| Formula | Space group | Case | Method | Remark | Result |
|---|---|---|---|---|---|
| Si(111) capped by a monolayer of Cl, one on each topmost Si | - | etch step (*Si)2SiCl2 + F2(g) → (*Si)SiCl2F + *SiF (F2 breaking the Si-Si back bond; once the site has reacted with 1 Cl2), A = 1.15 nm² per surface cell | HSE06-D3(BJ)//r²SCAN+rVV10 | r2SCAN+rVV10 missed its lab check on barriers; a lower path may exist; a structure isn't fully relaxed; an adsorbed atom starts beneath the surface; includes the strain of a crowded layer | barrier height measured from the adsorbed state 0.79 eV; transition-state energy relative to the separated reactants 0.77 eV; max_(i<j) (E_j − E_i) along the reaction path 0.79 eV |
| Ru | P6_3/mmc, No. 194 | unsupported (0001) film with a thickness of 2.35 nm, made, 11 ML thick | PBEsol on rescaled r²SCAN geometries | not checked against measurements | excess energy with respect to bulk at 0 K 0.216 eV/atom; excess energy normalized by the nominal surface area at 0 K 3.03 J/m2 |
| Nb–N bond cleavage in NbO(OH)2-NHNbO(OH)2 (a cluster model of an oxidized niobium nitride surface) by HF in aqueous solution | - | pathway with the entering group first bound to the metal, at 1 M etchant with 3 more explicit waters | ωB97M-V/SMD//B3LYP-D4 | this method missed its lab check; includes the metal's uptake of water; the metal may hold too few waters; forms with a further bridge, which can be much lower, were left out | complexation free energy at 25 °C (reactant complex minus separated reactants) -35.0 kJ mol⁻¹; ΔG(INT) relative to isolated reactants (bond unbroken, new metal-bound group other than H₂O, T = 25 °C) -97.5 kJ mol⁻¹; ΔG‡ of the second TS (Nb–N scission with H transfer, 25 °C) measured from the separated reactants -55.1 kJ mol⁻¹; relative Gibbs energy of the post-reaction complex (25 °C, separated reactants as zero) -127.0 kJ mol⁻¹ |
| amorphous InGaZnO4 of low density (4.75 g/cm³) | - | O atom (bonded to 1 In and 2 Zn; 2.59 Å from the defect) at interstitial H (charge +1; as a hydroxyl; nearest metals Zn at 2.4 Å, In at 2.5 Å, Zn at 2.6 Å, Ga at 3.3 Å and Ga at 3.7 Å) | DFT (r2SCAN) | not checked against measurements; a learned potential made the glass; without the cell's charged background, about 0.2 eV higher per unit of positive charge; with the core hole its sign may differ | initial-state O 1s core-level binding energy shift relative to the O average in the defect-free film -0.44 eV; initial-state contribution to the O 1s binding energy shift, referenced to the same atom with no defect present 0.18 eV |